DFT results

We ran r²SCAN+U on Cs<sub>2</sub>HgNpBr<sub>6</sub> in Pmmn, #59 and found that its shortest Np–Br bond length is 2.76 angstrom, its shortest Hg–Br bond length is 3.63 angstrom and its shortest Cs–Br bond length is 3.66 angstrom.

We ran r²SCAN+rVV10 on ordered W<sub>0.25</sub>Mo<sub>0.75</sub>Te<sub>0.5</sub>Se<sub>1.5</sub> in P-6m2, #187 and found that its shortest Mo–Se bond length is 2.54 angstrom and its shortest W–Te bond length is 2.70 angstrom.

When CaMg<sub>4</sub>Pd<sub>5</sub> in P4/mmm, #123 is calculated with r²SCAN, the shortest Mg–Pd bond length is 2.72 angstrom and the shortest Ca–Pd bond length is 3.04 angstrom.

When Ni3Mn2Ti(PO4)6 in P1 is calculated with r²SCAN+U, the shortest P–O bond length is 1.48 angstrom, the shortest Ti–O bond length is 1.84 angstrom, the shortest Mn–O bond length is 1.94 angstrom and the shortest Ni–O bond length is 1.94 angstrom.

When BiInAl<sub>2</sub>S<sub>6</sub> in C2/c, #15 is calculated with r²SCAN, the shortest Al–S bond length is 2.25 angstrom, the shortest In–S bond length is 2.56 angstrom and the shortest Bi–S bond length is 2.70 angstrom.

We ran r²SCAN on Ta<sub>6</sub>MoFe in I4/mmm, #139 and found that its shortest Ta–Fe bond length is 2.74 angstrom, its shortest Ta–Mo bond length is 2.74 angstrom and its d<sub>NN</sub>(Ta–Ta) is 2.85 angstrom.

We ran r²SCAN on ordered CaMgGe<sub>0.5</sub>Si<sub>0.5</sub> in P-6m2, #187 and found that its shortest Mg–Ge bond length is 2.65 angstrom, its shortest Mg–Si bond length is 2.65 angstrom and its shortest Ca–Si bond length is 3.26 angstrom.

When Ti<sub>2</sub>CrAg in P4/mmm, #123 is calculated with r²SCAN, the shortest Ti–Cr bond length is 2.66 angstrom and the shortest Ti–Ag bond length is 2.92 angstrom.

We ran r²SCAN on BaB<sub>2</sub>S<sub>4</sub> in P2<sub>1</sub>/c, #14 and found that its shortest B–S bond length is 1.89 angstrom and its shortest Ba–S bond length is 3.12 angstrom.

When TiTa4Mo in C2/m is calculated with r²SCAN, the shortest Ta–Mo bond length is 2.73 angstrom and the shortest Ti–Ta bond length is 2.83 angstrom.

When Ca6CuZn5 in Cmmm is calculated with r²SCAN, the shortest Ca–Cu bond length is 3.11 angstrom and the shortest Ca–Zn bond length is 3.11 angstrom.

We ran r²SCAN on YNiGeSi in Cmcm, #63 and found that its shortest Ni–Si bond length is 2.30 angstrom, its shortest Ni–Ge bond length is 2.31 angstrom and its shortest Y–Ge bond length is 3.05 angstrom.

When CaAg<sub>2</sub>P<sub>4</sub>O<sub>12</sub> in P4/nbm, #125 is calculated with r²SCAN, the shortest P–O bond length is 1.49 angstrom, the shortest Ag–O bond length is 2.39 angstrom and the shortest Ca–O bond length is 2.48 angstrom.

We ran r²SCAN+rVV10 on TlAg<sub>2</sub>AsCl<sub>6</sub> in R3, #146 and found that its shortest As–Cl bond length is 2.42 angstrom, its shortest Ag–Cl bond length is 2.61 angstrom and its shortest Tl–Cl bond length is 3.11 angstrom.

We ran r²SCAN on Zr<sub>2</sub>Pt<sub>5</sub>Si<sub>3</sub> in Cmc2<sub>1</sub>, #36 and found that its shortest Pt–Si bond length is 2.37 angstrom and its shortest Zr–Si bond length is 2.83 angstrom.

We ran r²SCAN on Sr<sub>3</sub>Ni<sub>3</sub>Cu in Cmcm, #63 and found that its d<sub>NN</sub>(Ni–Ni) is 2.45 angstrom, its shortest Ni–Cu bond length is 2.51 angstrom and its shortest Sr–Ni bond length is 2.89 angstrom.

When Rb<sub>4</sub>HCl<sub>2</sub>F in P2/m, #10 is calculated with r²SCAN+rVV10, the shortest Rb–F bond length is 2.89 angstrom, the shortest Rb–H bond length is 2.97 angstrom and the shortest Rb–Cl bond length is 3.19 angstrom.

When Sc4AsPSe2 in P2/m is calculated with r²SCAN, the shortest Sc–P bond length is 2.62 angstrom, the shortest Sc–As bond length is 2.67 angstrom and the shortest Sc–Se bond length is 2.77 angstrom.

When ordered Zr<sub>1.5</sub>Ti<sub>1.5</sub>Au in Pmm2, #25 is calculated with r²SCAN, the d<sub>NN</sub>(Ti–Ti) is 2.61 angstrom, the shortest Zr–Ti bond length is 2.61 angstrom, the d<sub>NN</sub>(Zr–Zr) is 2.64 angstrom, the shortest Ti–Au bond length is 2.93 angstrom and the shortest Zr–Au bond length is 2.94 angstrom.

When C<sub>24</sub>H<sub>26</sub>N<sub>2</sub>O<sub>18</sub> in P-1, #2 is calculated with r²SCAN+rVV10, the shortest H–O bond length is 0.97 angstrom, the shortest H–N bond length is 1.03 angstrom, the shortest C–H bond length is 1.08 angstrom, the shortest C–O bond length is 1.22 angstrom and the d<sub>NN</sub>(C–C) is 1.39 angstrom.

When RbK2CaI5 in Immm is calculated with r²SCAN+rVV10, the shortest Ca–I bond length is 2.93 angstrom, the shortest K–I bond length is 3.44 angstrom and the shortest Rb–I bond length is 4.23 angstrom.

We ran r²SCAN on Cu<sub>2</sub>ZnAl in P4/mmm, #123 and found that its shortest Cu–Al bond length is 2.54 angstrom and its shortest Cu–Zn bond length is 2.54 angstrom.

When C<sub>4</sub>H<sub>8</sub>Br<sub>2</sub>N<sub>4</sub>Zn in P2<sub>1</sub>/c, #14 is calculated with r²SCAN+rVV10, the shortest N–H bond length is 1.02 angstrom, the shortest C–H bond length is 1.09 angstrom, the shortest C–N bond length is 1.32 angstrom, the shortest Zn–N bond length is 2.01 angstrom and the shortest Zn–Br bond length is 2.36 angstrom.

We ran r²SCAN+rVV10 on Ba2ErNpS6 in P21/c and found that its shortest Np–S bond length is 2.59 angstrom, its shortest Er–S bond length is 2.66 angstrom and its shortest Ba–S bond length is 3.15 angstrom.